{"formula": "monoclinic HfO2", "sg": "P21/c", "case": "Rh on Hf's site, charge -2, spin 1/2, about C1 symmetry, nucleus: O with 2 Hf at 1.98 Å and 1 Rh at 2.20 Å, 2.2 Å from the atom with the most spin", "xc": "DD-PBE0 on HSE06 geometries", "isotropic part of the ¹⁷O hyperfine tensor [MHz]": -61.4, "¹⁷O dipolar hyperfine coupling T (A∥ = a_iso + 2T) [MHz]": -16.2, "¹⁷O CQ [MHz]": -1.31, "N↑ − N↓ in the atom's Voronoi cell [electrons]": 0.096}
{"formula": "theta-Al2O3", "case": "(Mg_Al–Mg_Al) defect complex, charge +1, spin 3/2, on the Al site with 4 O at a mean 1.77 Å and the Al site with 6 O at a mean 1.93 Å, about C1 symmetry, nucleus: O with 3 Al at 1.78 to 1.96 Å, 4.84 Å from the atom with the most spin", "xc": "r2SCAN on HSE06 geometries", "remark": "in a test radical the isotropic part was over 25% off the all-electron value", "isotropic part of the ¹⁷O hyperfine tensor [MHz]": -16.3, "¹⁷O dipolar hyperfine coupling T (A∥ = a_iso + 2T) [MHz]": -13.2}
{"formula": "monoclinic ZrO2", "sg": "P21/c", "case": "(Sc_Zr–V_O) defect complex, charge +2, spin 1/2, on the O site with 3 Zr at a mean 2.09 Å, about C1 symmetry, nucleus: O with 1 Sc at 2.17 Å and 2 Zr at 2.22 to 2.36 Å, with the most spin", "xc": "DD-PBE0 on HSE06 geometries", "isotropic part of the ¹⁷O hyperfine tensor [MHz]": -39.9, "¹⁷O dipolar hyperfine coupling T (A∥ = a_iso + 2T) [MHz]": -115, "¹⁷O CQ [MHz]": -12.9, "N↑ − N↓ in the atom's Voronoi cell [electrons]": 0.759}